Simulation summary

1. monoclinic SnGeSb2Te5 (010) surface in No. 8, film 12.4 angstroms in thickness: GGA-PBE electron affinity 3.96 eV